CuAgB2Se4 (I-4) by DFT-HSE06 => formation energy -0.18 eV per atom
SrCu3Ge2(100) surface (C2/m), film 21.3 angstroms in thickness by r2SCAN+D3(BJ)+SOC => density of states within about 0.2 eV of the Fermi level 0.443 states/eV per atom
MgZrNi2, film, in (110) orientation,, roughly 9 Å in thickness, outermost Mg sites occupied by In by vdW-DF-cx => work function 3.75 eV
Ti2WAl (Fm-3m), Hf incorporated on the Ti sublattice, on 1 of 16 sublattice sites by SevenNet-0 (machine-learned potential) => substitution energy 0.31 eV
Zr2Ti2CuAg (P4mm) by DFT-r2SCAN => transverse speed of sound in a polycrystal 2.518 km/s, elastic Debye temperature 319.5 K
HfO2 (P4_2/nmc) by DFT-HSE06 => calculated smallest direct gap 6.413 eV [measured: HfO2 (phase not stated): smallest direct gap = 5.9 eV]
Co2PtNi2(10-11) surface (R-3m), film 6.7 angstroms in thickness by DFT-r2SCAN => work function 4.83 eV
Ti2As (P31m), Mo incorporated on the Ti sublattice (11-fold site), on 1 of 18 sublattice sites by DFT-PBEsol => substitution energy 1.37 eV
In2Al2AsSb3 (Cm), neutral As-on-In antisite (site 1 of 4), 48-atom supercell by DFT-r2SCAN => mean outward shift of the defect site's first shell of neighbours -0.008 Å, largest shift of a host atom 0.076 Å
orthorhombic Bi2SiO5 (Cmc2_1), Sb incorporated on the Si sublattice, on 1 of 4 sublattice sites by evGW0@r2SCAN (remark: doubtful) => calculated widest gap near the Fermi level 1.774 eV
TiNbSb(001) surface (P4/nmm), film 17.6 angstroms in thickness by DFT-PBEsol => surface energy 2.94 J/m²
SnAt2, Al substituting for Sn in a sheet, 1 in 12 by DFT-HSE06 => calculated widest gap near the Fermi level 1.107 eV, calculated gap between filled and empty levels 0.877 eV, net spin moment of the cell 1 μB, largest spin moment on one atom 0.266 μB
SnGe4SiN8 (F-43m), neutral Ge-on-N antisite (next to 3 Ge and 1 Si), relative to the pure elements, supercell of 28 atoms by WC (remark: doubtful: it includes the strain energy of another functional's geometry) => formation energy 6.19 eV
BaPtPdAl2(110) surface (Cmme), film 6.7 angstroms in thickness by DFT-r2SCAN => work function 3.32 eV
V5S4 (I4/m), Li incorporated on the vanadium sublattice (7-fold site), on 1 of 15 sublattice sites by DFT-PBEsol (remark: doubtful: the average over energy may be far from the value at the Fermi level itself, and can even change the other way) => density of states within about 0.4 eV of the Fermi level 0.580 states/eV per atom
B2 RuSi, Mn incorporated on the Si sublattice, on 1 of 16 sublattice sites by r2SCAN+rVV10 => density of states within about 0.4 eV of the Fermi level 0.176 states/eV per atom, spin polarisation near the Fermi level 20.53 %, net spin moment of the cell 4.334 μB, largest spin moment on one atom 3.819 μB
Zn7S6Se (R3m) by DFT-HSE06 => lattice constant a 3.862 Å, lattice constant c 66.37 Å
Zr3Ti5Si8 (Pm) by DFT-r2SCAN => formation energy -0.84 eV per atom
PtAu3 (Pmmm), neutral Pt-on-Au antisite (next to 8 Au and 4 Pt), 32-atom cell by DFT-r2SCAN => mean outward shift of the defect site's first shell of neighbours -0.018 Å, largest shift of a host atom 0.022 Å
Ba3SrTa2O9 (P-3m1), Cs incorporated on the Ba sublattice (12-fold site), doped with 16.7% cesium by DFT-PBEsol => net spin moment of the cell 0.989 μB, largest spin moment on one atom 0.094 μB
MgHfNi2Bi2 (Fdd2) by DFT-r2SCAN => calculated gap between filled and empty levels 0.182 eV
V4CrIr5(110) surface (P4/mmm), film 7.6 angstroms in thickness by DFT-PBEsol => surface energy 3.44 J/m²
Mg2FeO4 (I4_1/amd), neutral O-site vacancy, 28-atom supercell by DFT (LDA) => density of states within about 0.4 eV of the Fermi level 0.315 states/eV per atom, spin polarisation near the Fermi level 96.28 %, net spin moment of the cell 18 μB, largest spin moment on one atom 3.786 μB
Ti2Ir2In (P4/mbm), neutral Ti-on-In antisite, 30-atom cell by DFT-PBEsol => density of states within about 0.4 eV of the Fermi level 0.667 states/eV per atom
Mn2FeB2 (P4/mbm) by DFT-HSE06 => density of states within about 0.4 eV of the Fermi level 0.304 states/eV per atom, spin polarisation near the Fermi level -23.88 %, largest spin moment on one atom 3.451 μB
NaLiS (P4/nmm), Pb incorporated on the Na sublattice, doped with 6.25% lead by MGGAC => net spin moment of the cell 0.988 μB, largest spin moment on one atom 0.316 μB
Ba2CdSe3 (Pnma), Ga incorporated on the Cd sublattice, on 1 of 8 sublattice sites by DFT-r2SCAN (remark: doubtful) => substitution energy 0.78 eV
TaMo2C2 (C2/m) by r2SCAN+rVV10 => density of states within about 0.4 eV of the Fermi level 0.469 states/eV per atom
Mn2Ge (P63/mmc), (10-10) surface, 14.2 Å film by HISS => calculated band gap 0.00 eV
Cu4CoSnSiS7 (P1) by PET-OMat-S+D3(BJ) (machine-learned potential) (remark: not the ground state) => shear modulus (Hill average) 28.89 GPa, Young's modulus (Hill average) 77.69 GPa, highest zone-centre vibration of the computed cell 505.6 cm⁻¹, energy of mixing from Cu4CoSi2S7 and Cu4CoSn2S7 in the C2 structure 2.125 meV/atom, Poisson's ratio (Hill average) 0.344, longitudinal speed of sound in a polycrystal 5.218 km/s
RbSnBi (P6_3mc), neutral Sn-site vacancy, relative to the pure elements, supercell of 24 atoms by DFT-r2SCAN (remark: doubtful) => formation energy 1.42 eV
Y4RuPt3 (P4/mmm), La substituting for Y (14-fold site), 1 in 16 by DFT-HSE06 => substitution energy 0.58 eV